Simulation summary

With r2SCAN+rVV10, we obtain for SrMg3Ag2 (space group P6/mmm) a ΔHf of -0.19 eV per atom.

With r2SCAN+rVV10, we obtain for Co7Pt3 (space group C2/m) a ΔHf of -0.08 eV per atom.

With DFT (r2SCAN), we obtain for TlMo6Se8 (space group R-3) a ΔHf of -0.60 eV per atom.

With r2SCAN+rVV10, we obtain for Zr4BN3 (space group I4/mmm) a ΔHf of -1.73 eV per atom.

Calculations on PdPt15Si24 (space group P3m1) with DFT (r2SCAN) yield a ΔHf of -0.52 eV per atom.

Measurements on MnSeO3 (amorphous) find a formation enthalpy of -165.9 kcal/mol, or -1.439 eV/atom (298 K, solution calorimetry). With r2SCAN+U, we obtain for MnSeO3 (space group P21/c) a ΔHf of -1.45 eV per atom.

With DFT (r2SCAN), we obtain for Ca12Ti11Si(BO3)24 (space group P-1) a ΔHf of -3.04 eV per atom.

With DFT (r2SCAN), we obtain for MgHf2N3 (space group C2/m) a ΔHf of -1.75 eV per atom.